{"compound": "host O atom near the interface of SiO2 on Si(110)", "system": "0.7 Å into the amorphous SiO2 from interface 1, total charge +1, reaction: H in a bond of the channel → H on the interface's O", "method": "HISS + transition-state theory with a kT/h prefactor", "remark": "one path at one site in one model; not checked against measurements", "log10 of the zero-point-corrected reverse rate per second (at 125 °C)": -5.5, "log10 of the zero-point-corrected reverse rate per second (at 400 °C)": 2.3}